DFT results

| Crystal | Space group | Case | Functional | Density of states within about 0.4 eV of the Fermi level [states/eV per atom] |
|---|---|---|---|---|
| hexagonal W$_6$MoN$_7$ | P$\bar{6}$m2, no. 187 | Cl replacing N (ClN) (site 2 of 4), 4.76% Cl | r2SCAN | 0.483 |
| ZrNbO4 | P-4m2 | Y substituting for Zr, 1 in 4 | r2SCAN | 0.388 |